{"formula": "SnPtCa", "sg": "F4̄3m, no. 216", "xc": "PBE", "E_f [eV atom⁻¹]": -0.7}
{"formula": "Mo₂Sc₂C₃", "sg": "C2/m, no. 12", "xc": "r2SCAN", "E_f [eV atom⁻¹]": -0.5}
{"formula": "TaAcRa₂O₆", "sg": "R3̄, no. 148", "xc": "a calculation of effective masses (r2SCAN on HSE06's structure, without spin-orbit coupling)", "smallest principal effective mass of holes [m0]": 1.63, "m_h* along the heaviest direction [m0]": 1.99, "energy separation between the highest and second-highest valence bands at the VBM k-point [eV]": 0.15, "minimum energy separation to the next conduction band for states near the CBM [eV]": 0.90, "smallest energy separation to the next band among states near the valence band maximum [eV]": 0.00}
{"formula": "TcP₃", "sg": "Pnma, no. 62", "xc": "r2SCAN", "crystallographic density D_x [g/cm3]": 5.14, "energy of cohesion [eV atom⁻¹]": 4.63}
{"formula": "NaFeSe2", "sg": "I-42d", "xc": "r2SCAN+rVV10", "E_f [eV atom⁻¹]": -0.7}
{"formula": "TiP₂", "sg": "C2/m, no. 12", "xc": "PBEsol", "crystallographic density D_x [g/cm3]": 4.05, "electronic density of states at the Fermi level N(E_F) [per eV per atom]": 0.50, "observed": "TiP2 (phase not stated): density 4.272 g/cm³ (X-ray)"}
{"formula": "NdOs2BeB", "sg": "F222", "xc": "r2SCAN", "crystallographic density D_x [g/cm3]": 11.38, "electronic density of states at the Fermi level N(E_F) [per eV per atom]": 0.669}
{"formula": "CsCl-type ZnTb", "xc": "r2SCAN", "crystallographic density D_x [g/cm3]": 8.25, "formation energy with respect to competing phases [meV per atom]": -19, "electronic density of states at the Fermi level N(E_F) [per eV per atom]": 1.04}
{"formula": "AuAsTe₄", "sg": "C2/m, no. 12", "xc": "PBEsol", "volume [A^3/atom]": 26}
{"formula": "Hg2InSe3I", "sg": "C2/m", "xc": "r2SCAN+rVV10", "volume [A^3/atom]": 29}
{"formula": "CaLiCl₃", "sg": "C2/c, no. 15", "xc": "r2SCAN", "magnetic moment per atom [μ_B/atom]": 0.0}
{"formula": "(NF3)(BrF5)", "sg": "Cm", "xc": "HSE06", "calculated minimum direct band gap [eV]": 5.66}
{"formula": "Au₂Ra₃", "sg": "P4/mbm, no. 127", "xc": "anisotropic Eliashberg theory in r2SCAN", "T_c (anisotropic Eliashberg, r2SCAN) [K]": 0.0}
{"formula": "ZrSeS", "sg": "P3m1, no. 156", "xc": "r2SCAN+D4", "conduction-band density of states effective mass [m0]": 2.12, "minimum energy separation to the next conduction band for states near the CBM [eV]": 2.02, "electron effective mass in the lightest direction [m0]": 0.52, "largest principal value of the conduction-band effective mass tensor [m0]": 2.03, "vertical energy gap from the conduction band edge to the next band up [eV]": 2.22, "valence-band DOS effective mass [m0]": 1.21}
{"formula": "Al₂DyLa₅", "sg": "P2₁/m, no. 11", "xc": "r2SCAN", "r2SCAN logarithmically averaged phonon energy ħω_log [meV]": 7.7, "defect-free London length λ_L with the r2SCAN functional [nm]": 143, "coherence length ξ of the defect-free superconductor [nm]": 33, "relative width of the superconducting gap distribution on the Fermi surface (r2SCAN functional) [%]": 22, "λ_ep⟨(ħω)²⟩ with the r²SCAN functional [meV²]": 90}
{"formula": "brannerite-type V₂MgO₆", "sg": "C2/m, no. 12", "case": "gap: G0W0", "xc": "the Bethe-Salpeter equation (on r2SCAN's bands)", "BSE binding energy of the lowest singlet exciton [eV]": 0.944, "energy separation from S_1 to the first bright excitonic state [meV]": 0.000, "E(first non-dark singlet) − E(S_1) [meV]": 0.000, "total oscillator strength f_tot of the first bright exciton [per nm³]": 0.29, "f_osc (first bright exciton, optimal polarization) [per nm³]": 0.9, "exciton singlet–triplet splitting [meV]": 400.6}
{"formula": "Mg3Pt3SnSb2", "sg": "Imm2", "xc": "r2SCAN", "E_f [eV atom⁻¹]": -0.8}
{"formula": "In₂(C₂O₄)(SeO₃)₂·4H₂O", "sg": "P1̄, no. 2", "xc": "HSE06", "calculated bandgap energy [eV]": 5.1}
{"formula": "BeSbAs", "sg": "Pna2₁, no. 33", "xc": "HSE06", "calculated minimum direct band gap [eV]": 1.66}
{"formula": "Zr₂BCl₂", "sg": "P3̄m1, no. 164", "xc": "r2SCAN+rVV10", "E_f [eV atom⁻¹]": -1.7}
{"formula": "CuGaCl4", "sg": "P-42c", "xc": "r2SCAN+rVV10 with independent particles and HSE06's gap, at 589 nm", "optical birefringence at λ = 589 nm (provided ħω is below the direct bandgap)": 0.028, "refractive index at 589 nm (for photon energies below the direct gap)": 1.84}
{"formula": "ZrC₂N₄", "sg": "C2/m, no. 12", "xc": "r2SCAN+rVV10", "remark": "without LO-TO splitting", "top zone-centre optical mode [1/cm]": 2098}
{"formula": "AgSr", "sg": "Pnma, no. 62", "xc": "r2SCAN+rVV10", "E_f [eV atom⁻¹]": -0.3}
{"formula": "SrPtH4", "sg": "P4/mmm", "xc": "r2SCAN with independent particles and r2SCAN's gap", "ε_∞ (IPA)": 8.10, "variation of the optical absorption onset with polarisation [eV]": 1.89}